DFT results

Compound & Space group & System & Method & Remark & Result \\
\hline
scheelite-type lutetium orthovanadate & I4₁/a, tetragonal & (101) surface plane, slab thickness = 9.0 Å & HSE06 & - & ionisation energy 7.11 eV \\
YAsTe & P4/nmm, tetragonal & - & r2SCAN & - & unit-cell parameter a 4.065 Å; c 9.177 Å \\
Ag2Cu & C2/m & Pd substituting for Ag (site 3 of 3), 1 in 24 & SevenNet-l3i5 (machine-learned potential) & - & substitution energy -0.21 eV \\
Te₆Se₁₇IO₆ & P1, triclinic & - & PBEsol & doubtful: the moment doesn't fit the electron count, so bands are partly filled on this k-mesh & largest atomic spin magnetic moment 0.151 μB \\
Mn3Al9Si & P63/mmc & Mo substituting for Mn, 1 in 6 & SOGGA & doubtful: the moment doesn't fit the electron count, so bands are partly filled on this k-mesh & net μ_spin per cell 4.117 μB; largest atomic spin magnetic moment 1.088 μB \\
HgZnSTe & P6₃mc, hexagonal & I_{Te}, 1/8 substitution & TM & doubtful: it includes the strain energy of another functional's geometry & substitution energy 0.16 eV \\
W2B & I4/mcm & Al substituting for B, 1 in 8 & HSE06 & - & mean density of states in a window of roughly ±0.4 eV centred on E_F 0.409 states/eV per atom \\
L12 Pt₃Sn & Pm-3m, cubic & Cu_{Sn}, x_Cu = 12.5% & r2SCAN+SOC & - & mean density of states in a window of roughly ±0.4 eV centred on E_F 0.453 states/eV per atom \\